{"compound": "Al₃GaGeSb₂Te", "space_group": "Cm", "method": "r2SCAN+D3(BJ)", "formation energy [eV/atom]": -0.23}
{"compound": "LuInB₂O₆", "space_group": "R-3", "system": "at the lattice parameters of LuGaB₂O₆", "method": "HSE06", "calculated smallest direct gap [eV]": 7.081}
{"compound": "V₂Al", "space_group": "Cmcm", "method": "HSE06", "remark": "without LO-TO splitting", "highest zone-center phonon frequency [cm-1]": 389}
{"compound": "Ag₂WS₄", "space_group": "I-42m", "method": "rVV10", "highest zone-centre vibration of the computed cell [cm⁻¹]": 426.5}
{"compound": "Ga₃In₂P₄Sb", "space_group": "Imm2", "method": "optB88-vdW", "remark": "doubtful: it includes the strain energy of another functional's geometry", "formation energy [eV/atom]": -0.24}
{"compound": "TlTeS", "space_group": "P1", "system": "+0.75% isotropic strain within the (001) plane", "method": "rev-vdW-DF2", "energy relative to the unstrained cell [meV/atom]": 0.274, "mean in-plane stress, positive in tension [GPa]": 0.154}
{"compound": "ScIn₃GaN₅", "space_group": "R3m", "method": "HSE06", "calculated smallest direct gap [eV]": 1.325}
{"compound": "Al7P2Bi3Sb2", "space_group": "R3m", "method": "PET-MAD-S 1.6 (machine-learned potential)", "formation energy [eV/atom]": -0.19}
{"compound": "ScZrNi₂", "space_group": "Amm2", "method": "SevenNet-l3i5 (machine-learned potential)", "formation energy [eV/atom]": -0.49}
{"compound": "MgAg₂SnSe₄", "space_group": "I-42m", "system": "+0.5% isotropic strain within the (100) plane", "method": "AM05", "energy relative to the unstrained cell [meV/atom]": 0.155, "mean in-plane stress, positive in tension [GPa]": 0.187}
{"compound": "pyrite-type PbO₂", "system": "[110]–[001] shear strain: +3%", "method": "r2SCAN", "energy relative to the unstrained cell [meV/atom]": 2.690, "shear stress [GPa]": 2.235}
{"compound": "V₅MoNi₂", "space_group": "P-4m2", "method": "r2SCAN", "longitudinal speed of sound in a polycrystal [km/s]": 6.879, "transverse speed of sound in a polycrystal [km/s]": 3.680, "elastic Debye temperature [K]": 523.1}
{"compound": "La₂NiCu", "space_group": "Amm2", "method": "HSE06", "formation energy [eV/atom]": -0.23}
{"compound": "K₂SrMgBi₂", "space_group": "P-4m2", "method": "r2SCAN", "remark": "doubtful", "hole mass (harmonic mean over directions) [m_e]": 1.743}
{"compound": "Sr₃Sc₂O₆", "space_group": "I4/mmm", "system": "+2.4% isotropic strain within the (001) plane", "method": "M06-SX", "calculated band gap [eV]": 4.15}
{"compound": "MgV2S4", "space_group": "C2/m", "method": "r2SCAN", "remark": "doubtful: a missing or small moment may come from starting with too little spin, or none", "mean distance from the S site to its first shell of neighbours [Å]": 2.458}
{"compound": "Ag₄H₃F", "space_group": "I4/mmm", "method": "r2SCAN+SOC", "formation energy [eV/atom]": -0.04}
{"compound": "Y₃SbAsSe", "space_group": "C2", "method": "LDA", "density of states within about 0.4 eV of the Fermi level [states/eV per atom]": 0.297, "energy of mixing from Y3Sb2Se and Y3As2Se in the Immm structure [meV/atom]": 16.08}
{"compound": "C11b Ti₂Pd", "system": "-4.5% isotropic strain within the (100) plane", "method": "LDA", "remark": "without LO-TO splitting", "highest zone-center phonon frequency [cm-1]": 328}
{"compound": "Ti₄CrC₄", "space_group": "I4/m", "method": "PET-OMat-S (machine-learned potential)", "bulk modulus [GPa]": 203}
{"compound": "CaTi₂Ir₂", "space_group": "I4/mmm", "system": "at 5 GPa", "method": "PBEsol", "volume [Å³/atom]": 18.4}
{"compound": "KNaBaSn", "space_group": "F-43m", "method": "PBEsol", "remark": "doubtful", "mean electron effective mass [m_e]": 0.27}
{"compound": "HgPbZn₃S₃Te₂", "space_group": "Cm", "system": "at the lattice parameters of CdHgZn₃S₃Te₂", "method": "HSE06", "calculated smallest direct gap [eV]": 1.791}
{"compound": "Na₂BiInS₄", "space_group": "P2/m", "method": "HSE06", "mean electron effective mass [m_e]": 0.26}